Calculated properties

With r²SCAN + SOC, we obtain for hexagonal Laves phase Os₂Y (remark: not checked against measurements; the lattice has imaginary phonons at 295 K in one or more functionals) a squared Drude plasma frequency (ħω_p)² along a of 8.61 eV² and a square of the intraband plasma energy along the c axis of 15.9 eV².
Calculations on CdPt₂Ca₂ (Immm) with r2SCAN (remark: not checked against measurements) yield a squared Drude plasma frequency (ħω_p)² along a of 32.9 eV², a ħ²ω_p² (Drude, E ∥ b) of 27.0 eV² and a square of the intraband plasma energy along the c axis of 18.0 eV².